First-principles data

Q: What does HISS give for hydrogen interstitial defect in a-In-Ga-O, In/Ga = 1/5 (sample #5, 180 atoms) (remark: a learned potential made the glass; the activation energy is too high, to judge by measurements)?
A: The percolation threshold energy for long-range hopping above the most stable site, charge state +1 is 1.61 eV.

Q: What does DD-PBE0 give for an O vacancy in amorphous InGaZnO4 (cooled at 270 K/ps) (168-atom sample no. 8) (remark: a learned potential made the glass; not checked against measurements; corrected for the glass's own relaxation)?
A: The percolation threshold energy for long-range hopping above the most stable site, charge state +2 is 1.27 eV.